First-principles data

* Nb5GaP2 in I4/mcm: DFT (r2SCAN) P 3p orbital occupancy per atom 3.4, P 3p-band center vs. EF (occupied states) -5.31 eV
* NiPtTaO₆ in P4₂nm: hybrid DFT (HSE06) calculated single-spin-channel band gap 2.95 eV
* C16H19IO3S in P-1: r2SCAN+rVV10 minimum carbon–hydrogen bond distance d_min 1.08 Å, minimum carbon–oxygen bond distance d_min 1.36 Å, shortest C–C bond length 1.37 Å, minimum oxygen–sulfur bond distance d_min 1.45 Å, minimum carbon–iodine bond distance d_min 2.10 Å
* Rh₃Au₂Bi₈ in Cmmm: r2SCAN+rVV10 Rh 4d PDOS at EF (states/eV/Rh atom) 0.74, Au 5d PDOS at EF (states/eV/Au atom) 0.070, Bi 6s PDOS at EF (states/eV/Bi atom) 0.049, Bi 6p PDOS at EF (states/eV/Bi atom) 0.47
* SrLaCuSbO₆ in Pc: DFT (r2SCAN) average volume per atom 12.9 A^3/atom
* BaAuGeTe₃ in P2₁/m: r2SCAN+rVV10 Ba 5d PDOS at EF (states/eV/Ba atom) 0.21, Au 5d PDOS at EF (states/eV/Au atom) 0.23, Ge 4s PDOS at EF (states/eV/Ge atom) 0.49, Ge 4p PDOS at EF (states/eV/Ge atom) 0.072, Te 5s PDOS at EF (states/eV/Te atom) 0.006, Te 5p PDOS at EF (states/eV/Te atom) 0.71
* Cu3Al2 in R-3m: DFT (r2SCAN) resistivity–mean free path product along the worst axis 13.3 ×10⁻¹⁶ Ω m²
* VPd4Cu in Pmmm: DFT (r2SCAN) electric field gradient Vzz at V 3.53 ×10²¹ V/m², asymmetry parameter η of the V EFG tensor 0.17, unsigned quadrupole coupling constant (QCC) of V 4.44 MHz, highest-frequency V NQR line 0.949 MHz, electric field gradient Vzz at Cu -0.82 ×10²¹ V/m², asymmetry parameter η of the Cu EFG tensor 0.68
* AgCdTeBr in R3m: r2SCAN+rVV10 electron DOS effective mass 0.15 m_e, effective conduction band density of states (300 K) 1.5e+18 cm^-3, energy of the next conduction band above the lowest one 1.35 eV, effective mass (holes) 0.59 m_e, mh* (DOS) 1.3 m_e, valence-band effective DOS at 300 K 3.8e+19 cm^-3
* Li₂MnF₆ in P3̄m1: r2SCAN+U onset of opposite-spin states below the top of the valence band 0.50 eV, absolute difference between majority- and minority-spin CBM energies 0.75 eV
* Hf₃Zr₂Pt₂ in C2/m: DFT (r2SCAN) formation energy from the elements -0.68 eV atom⁻¹
* RuRh₉Pt₂ in P4/mmm: DFT (r2SCAN) formation energy from the elements -0.01 eV atom⁻¹
* K₂PbZrTe₄ in P2/m: r2SCAN+SOC spin splitting ΔEVB 0.00 meV, VB spin-splitting coefficient α 0.00 eV Å, magnitude of the conduction-band spin splitting 0.00 meV, conduction band spin splitting parameter αc 0.00 eV Å
* CaCu₄Si₂ in Cmmm: DFT (r2SCAN) absorptive part of the interband relative permittivity at 3 eV 10, absorptive part of the interband relative permittivity at 5 eV 8.0
* Ba3P2S8 in P21/c: r2SCAN+rVV10 C11 74.0 GPa, C12 17.3 GPa, C13 17.7 GPa, C22 74.7 GPa, C23 22.3 GPa, C33 64.3 GPa
* Mg₂TaVO₆ in R3: r2SCAN+U hole effective mass mh* in the (001) plane 21 m_e, hole effective mass along the c axis 6.8 m_e